Computed values

Task: estimate the BLYP result for H(i)^0 in LiTcF6 (space group Fm-3m) (32-atom cell).
Answer: density of states within about 0.4 eV of the Fermi level 0.976 states/eV per atom

Task: estimate the r²SCAN0 result for Sn5Ge7 (space group P3m1).
Answer: calculated gap between filled and empty levels 0.169 eV

Task: estimate the HISS result for a (11-20) film of SrRh2Zn (about 11 Å thick (on the ordered crystal's own axes), with Co for the outermost Rh).
Answer: density of states within about 0.2 eV of the Fermi level 0.269 states/eV per atom, spin polarisation near the Fermi level -7.09 % and largest spin moment on one atom 1.935 μB

Q: What does HSE06 give for Br(Se) (site 1 of 2) in MgAg2SiSSe3 (space group Cm) (1 in 12)?
A: The calculated widest gap near the Fermi level is 0.947 eV, the calculated gap between filled and empty levels is 0.947 eV, the net spin moment of the cell is 1 μB and the largest spin moment on one atom is 0.255 μB.

Q: What does GGA-PBEsol give for Ga(Si) (6-fold site) in Sc2ZrNi4Si4 (space group Immm) (1 in 16)?
A: The density of states within about 0.4 eV of the Fermi level is 0.535 states/eV per atom.

Task: estimate the HSE06 result for Ca(K) in KSrSb (space group P6_3/mmc) (1 in 16) (remark: doubtful).
Answer: substitution energy 0.63 eV

Task: estimate the HSE06+D3(BJ) result for AgAuAs2O4 (space group Pm) (remark: doubtful: it includes the strain energy of another functional's geometry).
Answer: formation energy -0.62 eV/atom

Q: What does r²SCAN give for VTa2C2 (space group Immm)?
A: The volume is 12.0 Å³/atom.